As measured, Zn3In2O6 (lamellar, wurtzite-type ZnO slabs interspersed with InO3 lamella, R-3m) has a band gap of 2.6 eV. With HSE06, we obtain for the zinc indium oxide Zn$_3$In$_2$O$_6$ (P1) a calculated band gap of 2.5 eV. With diffusion Monte Carlo on cohesion (with LDA's fixed nodes, against r²SCAN+rVV10), we obtain for LiMgSbO$_4$ (Imma) a correction by diffusion Monte Carlo to the cohesive energy of -0.09 eV per atom.